First-principles data

hexagonal elemental ruthenium (P6$_{3}$/mmc), Sb solute–vacancy exchange jump into a neighboring Ru site, 2.7 Å hop along (1, 1, 0) in fractional coordinates by LAK + a wind-force scattering model (remark: the same calculation in r2SCAN missed its lab check; its sign is often wrong in transition metals) => electron-wind coefficient K, the wind's effective charge times the resistivity (negative if pushed along the electron flow) (current along the jump) 108 μΩ cm
layer of NH$_{2}$ adsorbed on the molybdenum/silicon-terminated (110) face of tetragonal-phase MoSi$_{2}$, cell cross-section 1.25 nm^2 by rev-vdW-DF2 (remark: not checked against measurements; the surface itself rearranges; at best metastable in rev-vdW-DF2) => mean formation energy per adsorbate (15.2 per nm², against NH3(g) and H2(g)) 0.06 eV
amorphous In-Ga-O with In:Ga = 3:1, O atom (bonded to 4 In; 3.22 Å from the defect) at interstitial H (charge +1; as a hydroxyl; nearest metals In at 2.7 Å, In at 2.8 Å, In at 2.8 Å, Ga at 3.0 Å and In at 3.2 Å) by r²SCAN (remark: not checked against measurements; a learned potential made the glass; includes a lasting rearrangement of the glass; without the cell's charged background, about 0.2 eV higher per unit of positive charge; with the core hole its sign may differ) => initial-state O 1s binding-energy shift (relative to its element's mean in the defect-free film) -0.16 eV, initial-state O 1s binding-energy shift (relative to the same atom without the defect) 0.07 eV
LaAuAl3 (I4mm), r2SCAN structure by HSE06 + Boltzmann transport with a constant mean free path (remark: not checked against measurements) => transverse orbital magnetoresistance Δρ/ρ (averaged over three axes, with field times mean free path at 100 T nm) 0.61 %, transverse orbital magnetoresistance Δρ/ρ (averaged over three axes, with field times mean free path at 1000 T nm) 22 %, longitudinal orbital magnetoresistance Δρ/ρ (averaged over three axes, with field times mean free path at 100 T nm) 0.20 %, longitudinal orbital magnetoresistance Δρ/ρ (averaged over three axes, with field times mean free path at 1000 T nm) 7.1 %